DFT results

- Sc-Ni-Cu compound ScNi2Cu4 (I4/mmm), Ta dopant on a Sc site (TaSc), site fraction 1/4: WC density of states within about 0.4 eV of the Fermi energy 0.717 states/eV per atom